r²SCAN+rVV10 predicts that the reaction Si2H6 → SiH2(SiH3)* + H* on adsorbate-free Si(100) with p(2×2) dimer buckling (surface cell area 1.18 nm²) (remark: this method missed its lab check on barriers; a lower path may exist) has an activation barrier (from the adsorbed state) of 0.12 eV and a transition-state energy (relative to the separated reactants) of -0.51 eV.
r²SCAN+rVV10 gives the reaction MoO2Br* + H2 → MoHO2* + HBr on methyl-functionalized amorphous SiO2 representing SiOCH (Si-CH3 density 2.8 nm⁻², OH density 1.4 nm⁻²) after the surface reaction O-H* + MoO2Br2 → O-MoO2Br* + HBr (surface cell area 1.45 nm²) (remark: not checked against measurements; one patch of a glass that a learned potential made; the slab may have a lower form) an activation barrier (from the adsorbed state) of 1.49 eV, a transition-state energy (relative to the separated reactants) of 1.44 eV, a reaction energy (from the separated reactants to the adsorbed products) of 1.23 eV, a reaction energy (from the separated reactants to the separated products) of 1.56 eV and a desorption energy of the gaseous product of 0.32 eV.
r²SCAN+rVV10 predicts that the reaction imidazole → N2C3H3* + H* (by N-H scission, opening one of the surface's Si-N bonds) on amorphous Si3N4 film surface with NH2 and NH site densities of 4.3 and 4.3 nm⁻², respectively (surface cell area 1.16 nm²) (remark: this method missed its lab check on barriers; its edge-sharing tetrahedra may be unusually reactive; one patch of a glass that a learned potential made; the slab has a lower form) has an activation barrier (from the adsorbed state) of 1.09 eV and a transition-state energy (relative to the separated reactants) of 0.13 eV.
RPBE//r²SCAN+rVV10 gives the reaction In(CH3)3(g) + H* → In(CH3)2* + CH4(g) (exchange with a surface group; the molecule's C atom bonds to the surface group's H atom, and the rest of the molecule stays on the surface) at a surface N atom on H-covered (000-1) surface of GaN (θ_H = 0.75 ML, cell area 1.05 nm²) (remark: not checked against measurements) an activation barrier (from the adsorbed state) of 1.26 eV, a transition-state energy (relative to the separated reactants) of 0.80 eV and a reverse barrier (from the adsorbed products) of 1.21 eV.
r²SCAN+rVV10 predicts that the reaction O-H* + Hf(MeCp)2Me2 → O-Hf(MeCp)2Me* + CH4 (Hf(MeCp)2Me2 = dimethylbis(methylcyclopentadienyl)hafnium) on amorphous Ta2O5 with 4.7 OH per nm² (1.27 nm² cell) (remark: this method missed its lab check on barriers; one patch of a glass that a learned potential made; the saddle covers only part of the step; the slab has a lower form) has an activation barrier (from the adsorbed state) of 0.40 eV and a transition-state energy (relative to the separated reactants) of -1.05 eV.
r²SCAN+rVV10 predicts that the reaction Hf(NMe2)4 → C8H23HfN4* + H* (by C-H scission; Hf(NMe2)4 = tetrakis(dimethylamido)hafnium) on bare W(110) (1.13 nm² cell) (remark: this method missed its lab check on barriers) has an activation barrier (from the adsorbed state) of 0.40 eV and a transition-state energy (relative to the separated reactants) of -3.62 eV.
rev-vdW-DF2//r²SCAN+rVV10 predicts that the reaction SiH2I2(g) → SiH2I* + I* (dissociative adsorption) at the two atoms of one dimer (bare Ge and bare Ge) on otherwise H-terminated Ge(001)-(2×1) (2.56 nm² supercell) (remark: r2SCAN+rVV10 missed its lab check on barriers) has an activation barrier (from the adsorbed state) of 0.21 eV, a transition-state energy (relative to the separated reactants) of -0.40 eV, a reverse barrier of 1.41 eV and an overall barrier (largest rise from any state to a later one) of 0.21 eV.
r²SCAN+rVV10 predicts that the reaction EtI → I* + C2H5* (EtI = iodoethane) on OH-terminated amorphous HfO2 (6.7 OH nm⁻²) (surface cell area 1.19 nm²) (remark: this method missed its lab check on barriers; one patch of a glass that a learned potential made) has an activation barrier (from the adsorbed state) of 1.06 eV and a transition-state energy (relative to the separated reactants) of 0.23 eV.